Simulation summary

Q: What does HSE06 give for MgPbS₈Sc₄ [F4̄3m]?
A: The calculated band gap is 1.63 eV.

Q: What does r2SCAN+U give for CaNb₂O₆ [C2/m]?
A: The calculated band gap is 4.18 eV.

Task: estimate the HSE06 result for Ag₃Cu₃Te₈V₂ [R3m].
Answer: calculated band gap 1.12 eV

Task: estimate the r2SCAN result for Co₂Mg [P6₃/mmc].
Answer: calculated band gap 0.00 eV

Q: What does HSE06 give for Ba₂InNbO₆ [Fm3̄m]?
A: The calculated band gap is 5.12 eV.

Q: What does r2SCAN give for Be4Si3P2Se3 [P-4m2]?
A: The calculated band gap is 1.09 eV.

Q: What does r2SCAN+rVV10 give for Sn3As4 [I-42m]?
A: The calculated band gap is 0.34 eV.

Task: estimate the r2SCAN result for GaMgZn [P6₃mc].
Answer: calculated band gap 0.00 eV